formula  symmetry  system  theory  result  experimental value
body-centered cubic Ni  -  -  revPBE  net spin moment 0.55 Bohr magnetons per atom  Ni (bcc, Im-3m): saturation moment per atom = 0.52 μB (film, grown on GaAs(100), thickness up to 3.5 nm)
monoclinic PtPdGeSi  Pm, No. 6  at 10 GPa  DFT (PBEsol)  electronic density of states at the Fermi level N(EF) 0.242 states/eV per atom  -
Hf2Nb2Si3Ge  Pm  -  DFT (PBE)  calculated E_gap 0.00 eV  -
tetragonal Cu3IrW2Ti2  I4mm, No. 107  -  vdW-DF  near-Fermi-level density of states (DOS, window half-width ≈ 0.2 eV) 0.792 states/eV per atom  -